Calculated properties

Q: What does DFT-PBEsol give for the zinc-blende gallium phosphide(110) surface (11.5 Å film)?
A: The surface energy is 0.9 J/m2.
In experiments on it, the surface energy is 1.5 J/m² (single crystal, (110) face, indentation bend fracture).

Task: estimate the DFT-PBE result for the BaSrCuO2Br(11-20) surface (R3m, rhombohedral) (4.1 Å film).
Answer: electron affinity 1.6 eV

Q: What does PBE+D3(BJ) give for a neutral sulfur vacancy defect (v_S) (site 3 of 8) in NbW2MoS8 (P3m1, trigonal) (36-atom cell)?
A: The mean outward shift of the defect site's first shell of neighbours is 0.062 Å and the largest shift of a host atom is 0.077 Å.

Task: estimate the PET-MAD-S 1.6 (machine-learned potential) result for K2RbBi (Fm-3m, cubic).
Answer: volume 41 Å³/atom

Task: estimate the DFT-PBEsol result for ordered CuI0.5Cl0.5 (P-4m2, tetragonal) (remark: doubtful: differences from other cells or methods may come from unequal k-meshes, smearings or other settings).
Answer: mean electronic relative permittivity 6.390

Task: estimate the LAK result for the (100) surface of AlB2N3 (Imm2) (4.1 Å film) (remark: doubtful: it includes the strain energy of another functional's geometry).
Answer: surface energy 2.1 J/m2

Q: What does DFT-PBE give for the HfTiSbP(11-20) surface (P63mc, hexagonal) (9.3 Å film)?
A: The mean distance to the nearest neighbour is 2.510 Å, the distance between the film's outermost nuclei is 8.018 Å and the shortest distance between two atoms is 2.350 Å.

Task: estimate the DFT (LDA) result for the B11 TiCu(110) surface (4.4 Å film).
Answer: work function 4.4 eV